Calculated properties

With HSE06 with spin-orbit coupling where it matters, at 300 K, we obtain for GaPSZn [R3m] a density-of-states mass of the electrons in HSE06 of 0.79 mₑ.
With HSE06 with spin-orbit coupling where it matters, at 300 K, we obtain for orthorhombic ZnSiN2 [Pna21] a density-of-states mass of the electrons in HSE06 of 0.35 mₑ.
With HSE06 with spin-orbit coupling where it matters, at 300 K, we obtain for GaO6Y3 [Cmc2_1] a density-of-states mass of the electrons in HSE06 of 0.47 mₑ.